First-principles data

Calculations on a free-standing (110) slab, 1.13 nm thick, of molybdenum silicide MoSi2 in No. 139 (5 layers of atoms, upper face decorated with ordered hydrogen adatoms at an areal density of 5.6 nm⁻²) with DFT-r2SCAN yield a z(H) − z(highest film atom) of 1.68 angstrom and a d_min(H_ads–Mo) of 1.75 angstrom.

With DFT-r2SCAN, we obtain for a free-standing (001) slab, 1.7 nm thick, of titanium silicide TiSi2 in No. 70 (cell axes a, b, c in order of increasing length, atomic layers: 8, adsorbate: ordered atomic H on the top side, areal density: 5.1 atoms/nm²) a z(H) − z(highest film atom) of 1.16 angstrom, a d_min(H_ads–Si) of 1.66 angstrom and a d_min(H_ads–Ti) of 1.99 angstrom.